Calculations on the reaction Co(tmeda)Cl2(g) + CH3CH(CH3)OH(g) → Co(s) + tmeda(g) + CH3C(CH3)O(g) + 2 HCl(g) (tmeda: tetramethylethylenediamine) with ωB97M-V with measured sublimation enthalpies (remark: this method missed its lab check) yield a reaction enthalpy at 298 K of 1.93 eV.
With CCSD(T) with measured sublimation enthalpies, we obtain for the reaction Ir(EtCp)(chd)(g) → Ir(s) + cyclo[C(CHCH3)CHCHCHCH](g) + C6H6(g) + 3/2 H2(g) (chd: 1,3-cyclohexadiene) a reaction enthalpy at 298 K of 0.95 eV.
Calculations on the reaction 3 MoBr4(g) + 5 SiH3CH3(g) → Mo3Si(s) + 4 SiHBr3(g) + 11/2 H2(g) + 5 CH3(g) with ωB97M-V with measured sublimation enthalpies and rev-vdW-DF2's formation energy of the solid (remark: this method missed its lab check) yield a reaction enthalpy at 298 K of -0.70 eV.
With ωB97M-V with measured sublimation enthalpies and rev-vdW-DF2's formation energy of the solid, we obtain for the reaction 13/3 Al(CH3CH(CH2)CH3)3(g) + [RuCl2(CO)3]2(g) → Ru2Al3(s) + 4/3 AlCl3(g) + 13 CH3C(CH2)CH3(g) + 6 CO(g) + 13/2 H2(g) (remark: this method missed its lab check) a reaction enthalpy at 298 K of 5.02 eV.
With CCSD(T) with measured sublimation enthalpies and rev-vdW-DF2's formation energy of the solid, we obtain for the deposition of one formula unit of solid WSi2 from one WBr5(g) and 9/2 SiH4(g), releasing 5/2 SiBr2(g) and 9 H2(g) a reaction enthalpy at 298 K of -1.37 eV.
With ωB97M(2) with measured sublimation enthalpies, we obtain for the reaction Pt(acac)2(g) + 2 Al(CH3)3(g) → Pt(s) + 2 Al(acac)(CH3)2(g) + 1/2 C2H4(g) + CH4(g) (acac: acetylacetonate) (remark: the same calculation in ωB97M-V missed its lab check) a reaction enthalpy at 298 K of -5.90 eV.
Calculations on the reaction Co(CO)4(g) + SiHCl3(g) + H2(g) → CoSi(s) + 4 CO(g) + 3 HCl(g) with ωB97M(2) with measured sublimation enthalpies and rev-vdW-DF2's formation energy of the solid (remark: the same calculation in ωB97M-V missed its lab check) yield a reaction enthalpy at 298 K of 3.96 eV.
Calculations on the reaction 9 Cu(P(CH3)3)Cp(g) + 13 [Al(CH3)2Cl]2(g) → Cu9Al4(s) + 9 AlCp(g) + 13 Al(CH3)Cl2(g) + 9 P(CH3)3(g) + 39 CH3(g) with CCSD(T) with measured sublimation enthalpies and rev-vdW-DF2's formation energy of the solid yield a reaction enthalpy at 298 K of 91.43 eV.
Calculations on the reaction WBr5(g) + 15/17 (CH3)3CNH2(g) → W(s) + 20/17 CH3CCH(g) + 0.4412 N2(g) + 5 HBr(g) with ωB97M(2) with measured sublimation enthalpies (remark: the same calculation in ωB97M-V missed its lab check) yield a reaction enthalpy at 298 K of 4.18 eV.
With ωB97M(2) with measured sublimation enthalpies and rev-vdW-DF2's formation energy of the solid, we obtain for the reaction 5 TiCpCl3(g) + 27 SiHCl3(g) → Ti5Si3(s) + 24 SiCl4(g) + 5 CpH(g) + 11 H2(g) (remark: the same calculation in ωB97M-V missed its lab check) a reaction enthalpy at 298 K of 4.89 eV.
Calculations on the reaction 1/4 [Al(CH3)2Cl]2(g) + 1/4 [CuCl]4(g) → Cu(s) + 1/2 AlCl3(g) + CH3(g) with ωB97M-V with measured sublimation enthalpies (remark: this method missed its lab check) yield a reaction enthalpy at 298 K of 1.17 eV.
With ωB97M(2) with measured sublimation enthalpies and rev-vdW-DF2's formation energy of the solid, we obtain for the reaction MoCl4(g) + 8 SiH2I2(g) → MoSi2(s) + 4 SiI4(g) + 2 SiCl2(g) + 8 H2(g) (remark: the same calculation in ωB97M-V missed its lab check) a reaction enthalpy at 298 K of -2.13 eV.
Calculations on the reaction 5 Mo(CO)6(g) + 3/2 Si2H6(g) → Mo5Si3(s) + 30 CO(g) + 9/2 H2(g) with CCSD(T) with measured sublimation enthalpies and rev-vdW-DF2's formation energy of the solid yield a reaction enthalpy at 298 K of 8.71 eV.
Calculations on the reaction MoO2I2(g) + 2 NH3(g) → Mo(s) + H2(g) + I2(g) + N2(g) + 2 H2O(g) with CCSD(T) with measured sublimation enthalpies yield a reaction enthalpy at 298 K of 0.66 eV.
Calculations on the reaction RhCp(CO)2(g) + 29/4 O2(g) → Rh(s) + 7 CO2(g) + 5/2 H2O(g) with ωB97M-V with measured sublimation enthalpies (remark: this method missed its lab check) yield a reaction enthalpy at 298 K of -32.91 eV.
Calculations on the reaction Cu(P(CH3)3)(acac)(g) + 3/2 [AlI3]2(g) + 7/2 H2(g) → CuAl2(s) + Al(acac)I2(g) + P(CH3)3(g) + 7 HI(g) (acac: acetylacetonate) with CCSD(T) with measured sublimation enthalpies and rev-vdW-DF2's formation energy of the solid yield a reaction enthalpy at 298 K of 5.45 eV.
Calculations on the reaction 5 Ti(C6H6)2(g) + 2 Si2Cl6(g) + 6 H2(g) → Ti5Si4(s) + 10 C6H6(g) + 12 HCl(g) with CCSD(T) with measured sublimation enthalpies and rev-vdW-DF2's formation energy of the solid yield a reaction enthalpy at 298 K of 1.90 eV.
With CCSD(T) with measured sublimation enthalpies and rev-vdW-DF2's formation energy of the solid, we obtain for the reaction 2 Ni(CH2CHCH2)Cp(g) + 2 SiHCl3(g) → Ni2Si(s) + 2 CpH(g) + SiCl2(g) + 3 C2H2(g) + 4 HCl(g) a reaction enthalpy at 298 K of 8.65 eV.
With ωB97M(2) with measured sublimation enthalpies and rev-vdW-DF2's formation energy of the solid, we obtain for the reaction Ni(CH2CHCH2)2(g) + 4 SiH3N(CH3)2(g) → NiSi2(s) + 2 SiH3CH2CHCH2(g) + 4 HN(CH3)2(g) + H2(g) (remark: the same calculation in ωB97M-V missed its lab check) a reaction enthalpy at 298 K of -0.22 eV.
Calculations on the reaction Ni(CH2CHCH2)2(g) + 3 [Al(CH3)2Cl]2(g) + 5/2 H2(g) → NiAl(s) + 2 Al(CH2CHCH2)(CH3)2(g) + 3 Al(CH3)Cl2(g) + 5 CH4(g) with CCSD(T) with measured sublimation enthalpies and rev-vdW-DF2's formation energy of the solid yield a reaction enthalpy at 298 K of -0.23 eV.
With CCSD(T) with measured sublimation enthalpies and rev-vdW-DF2's formation energy of the solid, we obtain for TiSi2(s) formation via TiCl4(g) + 12 SiH2I2(g) → TiSi2(s) + 6 SiI4(g) + 4 SiH3Cl(g) + 6 H2(g) a reaction enthalpy at 298 K of -0.85 eV.